First-principles data

| Compound | Symmetry | Method | Result |
|---|---|---|---|
| Fe2TaSi | Fm-3m | r2SCAN meta-GGA | density 10.76 g/cm³; energy above competing phases 105 meV/atom; cohesive energy 5.77 eV/atom; states at Fermi level 0.26 per eV per atom |
| LiCa2Si3 | Fmmm | r2SCAN meta-GGA | density 2.23 g/cm³; energy above competing phases 28 meV/atom; cohesive energy 3.78 eV/atom; states at Fermi level 0.20 per eV per atom |
| rhombohedral Ta2Ba3O8 | R-3m | r2SCAN meta-GGA | density 6.59 g/cm³; energy above competing phases 51 meV/atom; cohesive energy 6.68 eV/atom |
| orthorhombic GaIn2O4F | Pnma | r2SCAN meta-GGA | density 6.72 g/cm³; energy above competing phases 60 meV/atom; cohesive energy 4.52 eV/atom |
| hexagonal GaFe4Sb | P-62m | r2SCAN meta-GGA | density 6.99 g/cm³; energy above competing phases 162 meV/atom; cohesive energy 3.93 eV/atom; states at Fermi level 0.50 per eV per atom |
| Nb6SiS14 | P1 | r2SCAN+rVV10 | density 4.14 g/cm³; energy above competing phases 92 meV/atom; cohesive energy 5.26 eV/atom |
| trigonal Zn3AsTe2 | P-3m1 | r2SCAN+rVV10 | density 5.56 g/cm³; energy above competing phases 128 meV/atom; cohesive energy 2.48 eV/atom; states at Fermi level 0.15 per eV per atom |
| Ti21W2O48 | Pmm2 | r2SCAN meta-GGA | density 4.69 g/cm³; energy above competing phases 51 meV/atom; cohesive energy 6.69 eV/atom |
| FeRhB | Cmcm | r2SCAN meta-GGA | density 9.13 g/cm³; cohesive energy 5.58 eV/atom; states at Fermi level 0.588 per eV per atom |
| monoclinic Au3Pt4Pd2 | C2/m | r2SCAN meta-GGA | density 18.37 g/cm³; energy above competing phases 30 meV/atom; cohesive energy 4.58 eV/atom; states at Fermi level 1.04 per eV per atom |
| TaRh6In5 | Cmmm | DFT (PBEsol) | density 11.76 g/cm³; states at Fermi level 0.37 per eV per atom |
| cubic HeLa8N8 | F-43m | r2SCAN meta-GGA | density 6.70 g/cm³; cohesive energy 5.46 eV/atom |